First-principles data

K8Pb (R-3); r²SCAN; formation energy: -0.05 eV per atom
RbLiCrO4 (P31c); GGA-PBE; formation energy: -2.07 eV per atom
antiperovskite La3PbC; r²SCAN; formation energy: -0.58 eV per atom
ordered PSe0.75S0.25 (Cmc2_1); r²SCAN+D4; formation energy: -0.04 eV per atom
Zn2MnCr3O8 (C2); r²SCAN; formation energy: -2.19 eV per atom
RbMnO4 (I41/a); GGA-PBE; formation energy: -1.56 eV per atom
BaCrSiS4 (I-4); r²SCAN+rVV10; formation energy: -1.34 eV per atom
CsPaSe3 (Pnma); r²SCAN+rVV10; formation energy: -1.59 eV per atom